(cyclopentadienyl)indium adsorbed on a-HfO2 with an OH site density of 6.7 sites/nm² (1.19 nm² of surface per supercell) was studied in r²SCAN+rVV10 (remark: one patch of a glass that a learned potential made), where its shortest indium–hafnium distance, from the molecule to the surface equals 3.91 angstrom, its maximum In-C bond elongation upon adsorption equals 5 % and its sum of the Bader net atomic charges over the adsorbed molecule equals 0.03 e.

The reaction 4 PC8H18O3* → P2C16H34O5* + PC8H19O3* + PC8H17O3* + H2O* at a full inhibitor layer of octylphosphonic acid (bound by OctPO3H2 → PC8H18O3* + ½ H2; 5.0 per nm²) on clean (100) surface of TiN (1.78 nm² of surface per supercell) was studied in transition-state theory on optB88-vdW//r²SCAN+rVV10 (remark: r2SCAN+rVV10 missed its lab check on layers' densities and losses; a higher saddle may lie on the way; faster ways of decomposing weren't searched; other bonds change too; the product can fall back, so it assumes a further step that takes 1 s; the products may lie far above their lowest places; the saddle may be that of another motion; with estimated vibrations), where its log₁₀ of the net reaction rate per surface site (s⁻¹) at 150 °C, side reactions ignored equals -13.8, its log₁₀ of the net reaction rate per surface site (s⁻¹) at 250 °C, side reactions ignored equals -11.1, its log₁₀ of the net reaction rate per surface site (s⁻¹) at 350 °C, side reactions ignored equals -9.4 and its log₁₀ of the net reaction rate per surface site (s⁻¹) at 450 °C, side reactions ignored equals -8.1.

Within transition-state theory on r²SCAN+rVV10, the reaction O-H* + HfCl4 → O-HfCl3* + HCl on dried a-SiO2 substrate with strained Si exposed at the surface and free OH at 1.4 groups/nm² (in-plane cell area 1.45 nm², pressure of the gas 10 Pa) (remark: this method missed its lab check on sticking probabilities; a lower path may exist; one patch of a glass that a learned potential made; the slab has a lower form; with estimated vibrations) is found to have a base-10 logarithm of the Arrhenius A factor for reaction from the adsorbed precursor state in s⁻¹ at 250 °C of 12.9 and a log10 of the surface reaction rate constant relative to the adsorbed state, k in s⁻¹, T = 250 °C of 4.8.